{"compound": "NaDySe2", "space_group": "R-3m", "system": "interstitial Na, in the growth that favours it most", "method": "r2SCAN+rVV10 with HSE06 band edges", "formation energy with Fermi level at valence band top (charge +1) [eV]": -1.19, "formation energy with Fermi level at valence band top (charge 0) [eV]": 1.39}
{"compound": "chalcopyrite CuGaSe2", "space_group": "I-42d", "system": "Ga on Cu's site, in the growth that favours it most", "method": "r2SCAN with HSE06 band edges", "formation energy with Fermi level at valence band top (charge +2) [eV]": -0.21, "formation energy with Fermi level at valence band top (charge 0) [eV]": 1.97}